Calculated properties

Within DFT-PBEsol, ZnHg2MgTe4 [R3m] is found to have a frequency of the lowest Γ-point optical mode (negative values denote imaginary frequencies) of 18.09 cm^-1.
Ba3As2Bi [P-62m] was studied in DFT-PBEsol, where its frequency of the lowest Γ-point optical mode (negative values denote imaginary frequencies) equals 33.28 cm^-1.